La₃CSb (space group Pm-3m, no. 221)
functional: MS1
electronic density of states near the Fermi level (within about 0.2 eV): 0.697 states/eV per atom

CdRu₂Al₃ (space group P4/mmm, no. 123)
functional: DFT-PBEsol
electronic density of states near the Fermi level (within about 0.2 eV): 0.266 states/eV per atom
Voigt–Reuss–Hill shear modulus: 77.63 GPa
aggregate Young's modulus Y (VRH): 195.3 GPa
C11: 290.9 GPa
C12: 95.52 GPa
C13: 91.19 GPa

PdSb2 (space group Pnnm), -2.4% uniaxial strain along [010]
functional: DFT-HSE06
electronic density of states near the Fermi level (within about 0.2 eV): 0.306 states/eV per atom
energy relative to the unstrained structure: 7.070 meV per atom
applied uniaxial stress (σ > 0 for tension): -4.130 GPa

Ruddlesden-Popper Sr₂MnO₄, ε_biax = -1.2% in the (100) plane
functional: DFT-PBEsol
remark: not the ground state
electronic density of states near the Fermi level (within about 0.2 eV): 0.161 states/eV per atom
spin polarization ratio near the Fermi energy: 99.49 %
largest local spin magnetic moment μ_spin: 2.411 μ_B
energy relative to the unstrained structure: 3.390 meV per atom
mean in-plane stress σ∥ (positive = tensile): -3.724 GPa
lab value: unstrained Sr2MnO4 (K2NiF4 type, I4/mmm): ordered moment = 2.42 μB (for Mn, along c, neutron diffraction)

W₂N (space group P6₃/mmc, no. 194), ε_biax = +4.5% in the (10-10) plane
functional: DFT (LDA)
electronic density of states near the Fermi level (within about 0.2 eV): 0.564 states/eV per atom
energy relative to the unstrained structure: 81.23 meV per atom
mean in-plane stress σ∥ (positive = tensile): 23.22 GPa

HfZr3Pt2 (space group P4mm)
functional: DFT-PBEsol
electronic density of states near the Fermi level (within about 0.2 eV): 0.530 states/eV per atom

B19 WIr (space group Pmma, no. 51), ε_biax = -0.75% in the (100) plane
functional: WC
electronic density of states near the Fermi level (within about 0.2 eV): 0.602 states/eV per atom
average electron speed at the Fermi level: 5.974 10⁵ m/s

Nb4ZnC2S (space group P-6m2)
functional: SG4
electronic density of states near the Fermi level (within about 0.2 eV): 0.478 states/eV per atom

CrCuTe₄ (space group P2/m, no. 10), lattice parameters set to CrAuTe₄ values
functional: DFT (LDA)
electronic density of states near the Fermi level (within about 0.2 eV): 0.406 states/eV per atom
spin polarization ratio near the Fermi energy: -24.93 %
largest local spin magnetic moment μ_spin: 2.833 μ_B

RhPdZnAl (space group P4mm, no. 99), [110] axis strained by +3%, remaining dimensions unchanged
functional: rVV10
electronic density of states near the Fermi level (within about 0.2 eV): 0.336 states/eV per atom
average electron speed at the Fermi level: 5.624 10⁵ m/s
energy relative to the unstrained structure: 9.584 meV per atom
applied uniaxial stress (σ > 0 for tension): 7.119 GPa

RuNi₂Al₃ (space group P-3m1, no. 164)
functional: HSE03
electronic density of states near the Fermi level (within about 0.2 eV): 0.386 states/eV per atom

TaVSi₂As₂ (space group P4mm, no. 99)
functional: DFT-HSE06
electronic density of states near the Fermi level (within about 0.2 eV): 0.182 states/eV per atom
Voigt–Reuss–Hill shear modulus: 119.9 GPa
aggregate Young's modulus Y (VRH): 291.7 GPa
C11: 325.9 GPa
C12: 92.15 GPa
C13: 82.61 GPa

IrB (space group Pnma, no. 62)
functional: TM
electronic density of states near the Fermi level (within about 0.2 eV): 0.115 states/eV per atom

Zr₂AuCu (space group P4/mmm, no. 123)
functional: HISS+SOC
remark: doubtful: it relaxed to a cell whose proportions differ from the given one's by over 8%
electronic density of states near the Fermi level (within about 0.2 eV): 0.783 states/eV per atom
average electron speed at the Fermi level: 3.252 10⁵ m/s

Pd₂AuSn₂ (space group P3m1, no. 156), at p = 3 GPa
functional: DFT-PBEsol
electronic density of states near the Fermi level (within about 0.2 eV): 0.357 states/eV per atom

Nb₆RuSn (space group Pm-3, no. 200)
functional: DFT-r2SCAN
electronic density of states near the Fermi level (within about 0.2 eV): 0.796 states/eV per atom

Au₆LiAg (space group Cmmm, no. 65), -0.75% [010] uniaxial strain
functional: DFT-r2SCAN
electronic density of states near the Fermi level (within about 0.2 eV): 0.278 states/eV per atom
energy relative to the unstrained structure: 0.130 meV per atom
applied uniaxial stress (σ > 0 for tension): -0.380 GPa

MgTi₂Rh₃ (space group P4/mmm, no. 123)
functional: r²SCAN+SOC
electronic density of states near the Fermi level (within about 0.2 eV): 0.696 states/eV per atom

Mo₄RhPt₃ (space group Amm2, no. 38)
functional: vdW-DF-cx
electronic density of states near the Fermi level (within about 0.2 eV): 0.632 states/eV per atom

Sn4C5 (space group I4/m)
functional: DFT-PBEsol
electronic density of states near the Fermi level (within about 0.2 eV): 0.657 states/eV per atom
Voigt–Reuss–Hill shear modulus: 46.05 GPa
aggregate Young's modulus Y (VRH): 121.8 GPa
C11: 191.7 GPa
C12: 74.31 GPa
C13: 77.21 GPa

GeTe (space group Cmcm, no. 63)
functional: r²SCAN+rVV10
electronic density of states near the Fermi level (within about 0.2 eV): 0.186 states/eV per atom
average electron speed at the Fermi level: 5.717 10⁵ m/s

Ru₂RhNiAl₄ (space group Pmm2, no. 25)
functional: DFT-PBEsol
electronic density of states near the Fermi level (within about 0.2 eV): 0.233 states/eV per atom
Voigt–Reuss–Hill shear modulus: 119.0 GPa
aggregate Young's modulus Y (VRH): 299.1 GPa
ν (Hill average): 0.256
polycrystalline longitudinal sound velocity: 6.899 km s⁻¹
transverse elastic wave velocity in the polycrystal: 3.950 km s⁻¹

Y₂PdAg (space group Fm-3m, no. 225)
functional: DFT-r2SCAN
electronic density of states near the Fermi level (within about 0.2 eV): 0.665 states/eV per atom
average electron speed at the Fermi level: 5.733 10⁵ m/s

FePb₂ (space group P4₂/mnm, no. 136)
functional: DFT-PBEsol
remark: not the ground state
electronic density of states near the Fermi level (within about 0.2 eV): 0.996 states/eV per atom
spin polarization ratio near the Fermi energy: -48.46 %
Voigt–Reuss–Hill shear modulus: 34.48 GPa
aggregate Young's modulus Y (VRH): 77.13 GPa
C11: 67.76 GPa
C12: 37.76 GPa